Calculations on substitutional Al on the Si site in Cu2SiO3 (space group Cmc2_1, no. 36) (1 in 6) with PBEsol (remark: doubtful) yield a total spin magnetic moment of the cell of 0.493 Bohr magnetons and a maximum local spin moment of 0.049 Bohr magnetons.

Calculations on a neutral In vacancy in ScIn2AlN4 (space group Amm2, no. 38) (32-atom cell) with PBEsol yield a total spin magnetic moment of the cell of 3 Bohr magnetons and a maximum local spin moment of 0.626 Bohr magnetons.

Calculations on substitutional Li on the Ge site (site 2 of 2) in Ge2ZrTiO6 (space group R3m, no. 160) (1 in 6) with OFR2 (remark: doubtful) yield a total spin magnetic moment of the cell of 0.125 Bohr magnetons and a maximum local spin moment of 0.089 Bohr magnetons.

Calculations on N substituting for O (site 4 of 4) in MgO8Cl2 (space group P21/c) (1 in 32) with r2SCAN+rVV10 yield a total spin magnetic moment of the cell of 1 Bohr magnetons and a maximum local spin moment of 0.519 Bohr magnetons.

Calculations on a neutral Th vacancy in ThTa2O7 (space group P-1) (40-atom cell) with r2SCAN yield a total spin magnetic moment of the cell of 2 Bohr magnetons and a maximum local spin moment of 0.624 Bohr magnetons.

With PBEsol+SOC, we obtain for a neutral Se vacancy (5-fold site) in Ca6ZrSe8 (space group Fm-3m) (30-atom cell) (remark: doubtful: the moment doesn't fit the electron count, so bands are partly filled on this k-mesh) a total spin magnetic moment of the cell of 1.545 Bohr magnetons, a maximum local spin moment of 0.222 Bohr magnetons and a largest orbital moment magnitude on any atom of 0.025 Bohr magnetons.

Calculations on substitutional Cu on the vanadium site in MgV2O5 (space group Cmcm, no. 63) (1 in 12) with r2SCAN+D3(BJ) yield a total spin magnetic moment of the cell of 10 Bohr magnetons and a maximum local spin moment of 0.781 Bohr magnetons.

With r2SCAN, we obtain for substitutional Ga on the Ru site in BaLaNiRuO6 (space group I-4, no. 82) (1 in 4) a total spin magnetic moment of the cell of 15 Bohr magnetons and a maximum local spin moment of 1.760 Bohr magnetons.

With r2SCAN, we obtain for a neutral Ga interstitial in GaBP2 (space group Pmc21) (32-atom cell) a total spin magnetic moment of the cell of 1 Bohr magnetons and a maximum local spin moment of 0.096 Bohr magnetons.

Calculations on a neutral Ni-on-La antisite in La2NiTiO6 (space group R-3) (30-atom cell) with r2SCAN (remark: not the ground state) yield a total spin magnetic moment of the cell of 7 Bohr magnetons and a maximum local spin moment of 1.678 Bohr magnetons.

Calculations on a neutral P vacancy (site 3 of 6) in Ga2AlP3 (space group Cm, no. 8) (36-atom cell) with AM05 (remark: doubtful) yield a total spin magnetic moment of the cell of 0.005 Bohr magnetons and a maximum local spin moment of 0.000 Bohr magnetons.

With HSE06, we obtain for substitutional In on the Zn site (site 1 of 2) in ZnTe (zinc telluride) (space group Pmmn, no. 59) (1 in 12) (remark: doubtful) a total spin magnetic moment of the cell of 0.000 Bohr magnetons and a maximum local spin moment of 0.000 Bohr magnetons.

With vdW-DF2, we obtain for substitutional Ca on the Na site in Fr2NaRhF6 (space group Fm-3m, no. 225) (1 in 4) a total spin magnetic moment of the cell of 0.999 Bohr magnetons and a maximum local spin moment of 0.279 Bohr magnetons.

With WC, we obtain for a neutral Sn vacancy (6-fold site) in MgZnSnO4 (space group Cm, no. 8) (28-atom cell) a total spin magnetic moment of the cell of 4 Bohr magnetons and a maximum local spin moment of 0.693 Bohr magnetons.

With mTASK, we obtain for substitutional O on the N site (site 4 of 5) in ordered Sc0.2Al0.8N (space group Cm, no. 8) (1 in 15) a total spin magnetic moment of the cell of 1 Bohr magnetons and a maximum local spin moment of 0.284 Bohr magnetons.

With PBEsol, we obtain for substitutional Si on the Al site in Ni2CuAl (space group R-3m, no. 166) (12.5% Si) (remark: doubtful) a total spin magnetic moment of the cell of 0.000 Bohr magnetons and a maximum local spin moment of 0.000 Bohr magnetons.